{"compound": "Fe2Rh5Pt", "space_group": "I4/mmm", "method": "r2SCAN meta-GGA", "lattice parameter a [Å]": 5.374, "cell parameter along the c axis [Å]": 7.587, "mass density [g/cm³]": 12.45, "mean nearest-neighbor separation [Å]": 2.685, "d_min(Rh–first shell) [Å]": 2.685, "maximum first-shell Rh–neighbour separation r_max [Å]": 2.687}